Computed values

Compound, Space group, Case, Theory, Remark, Result
WTa3Se8, #187, -, vdW-DF2, -, formation energy -0.64 eV per atom
K2TeBr4I2, #12, -1% isotropic strain within the (010) plane, HSEsol, -, calculated smallest direct gap 2.725 eV
Li2Al2SeS3, Fmm2, P1 order with 67% unlike pairs, optB88-vdW, doubtful: it includes the strain energy of another functional's geometry, energy relative to the C2 order 18.43 meV/atom
CoPtSe4, #12, -, PBEsol+DMFT, -, calculated band gap 0.00 eV